At the binary-encounter-Bethe (BEB) theory on Hartree-Fock orbitals with an ωB97M-V threshold level, gaseous WClBr3 (name: tribromochlorotungsten) (remark: not checked against measurements; Hartree-Fock's electronic state may differ from DFT's) shows a peak total electron-impact ionization cross section of 18.5 Å² and an electron energy at the peak of the ionization cross section of 66 eV.

According to binary-encounter-Bethe (BEB) theory on Hartree-Fock orbitals with an ωB97M-V threshold, gaseous Mo(C2H4) (name: (ethylene)molybdenum) (remark: not checked against measurements; Hartree-Fock's electronic state may differ from DFT's) has a peak total electron-impact ionization cross section of 12.3 Å² and an electron energy at the peak of the ionization cross section of 64 eV.

According to binary-encounter-Bethe (BEB) theory on Hartree-Fock orbitals with an ωB97M-V threshold, gaseous TaO(OH) (name: hydroxooxotantalum) (remark: not checked against measurements; Hartree-Fock's electronic state may differ from DFT's; spin-contaminated) has a peak total electron-impact ionization cross section of 7.95 Å² and an electron energy at the peak of the ionization cross section of 77 eV.

At the binary-encounter-Bethe (BEB) theory on Hartree-Fock orbitals with an ωB97M-V threshold level, gaseous GaFI2 (name: fluorodiiodogallium) (remark: not checked against measurements) shows a peak total electron-impact ionization cross section of 12.9 Å² and an electron energy at the peak of the ionization cross section of 64 eV.

According to binary-encounter-Bethe (BEB) theory on Hartree-Fock orbitals with an ωB97M-V threshold, gaseous TiCl (name: titanium monochloride) (remark: not checked against measurements; Hartree-Fock's electronic state may differ from DFT's) has a peak total electron-impact ionization cross section of 7.60 Å² and an electron energy at the peak of the ionization cross section of 62 eV.

According to binary-encounter-Bethe (BEB) theory on Hartree-Fock orbitals with an ωB97M-V threshold, gaseous Zn(iPr)2 (name: diisopropylzinc) (remark: not checked against measurements) has a peak total electron-impact ionization cross section of 19.4 Å² and an electron energy at the peak of the ionization cross section of 75 eV.

At the binary-encounter-Bethe (BEB) theory on Hartree-Fock orbitals with an ωB97M-V threshold level, gaseous Al(NCO)3 (name: tris(isocyanato)aluminium) (remark: not checked against measurements) shows a peak total electron-impact ionization cross section of 13.7 Å² and an electron energy at the peak of the ionization cross section of 94 eV.

At the binary-encounter-Bethe (BEB) theory on Hartree-Fock orbitals with an ωB97M-V threshold level, gaseous ZnMe(CH2Ph) (name: (benzyl)(methyl)zinc) (remark: not checked against measurements) shows a peak total electron-impact ionization cross section of 21.1 Å² and an electron energy at the peak of the ionization cross section of 74 eV.

At the binary-encounter-Bethe (BEB) theory on Hartree-Fock orbitals with an ωB97M-V threshold level, gaseous SnMe3 (name: trimethyltin) (remark: not checked against measurements) shows a peak total electron-impact ionization cross section of 13.4 Å² and an electron energy at the peak of the ionization cross section of 65 eV.

At the binary-encounter-Bethe (BEB) theory on Hartree-Fock orbitals with an ωB97M-V threshold level, gaseous Mo(allyl)(CO) (name: (allyl)(carbonyl)molybdenum) (remark: not checked against measurements; Hartree-Fock's electronic state may differ from DFT's; a ground state's spin is unsure) shows a peak total electron-impact ionization cross section of 16.4 Å² and an electron energy at the peak of the ionization cross section of 74 eV.

At the binary-encounter-Bethe (BEB) theory on Hartree-Fock orbitals with an ωB97M-V threshold level, gaseous (CF3)2CO (name: hexafluoroacetone) shows a peak total electron-impact ionization cross section of 10.4 Å².

At the binary-encounter-Bethe (BEB) theory on Hartree-Fock orbitals with an ωB97M-V threshold level, gaseous Ga(hfac) (name: (hexafluoroacetylacetonato)gallium) (remark: not checked against measurements) shows a peak total electron-impact ionization cross section of 17.5 Å² and an electron energy at the peak of the ionization cross section of 108 eV.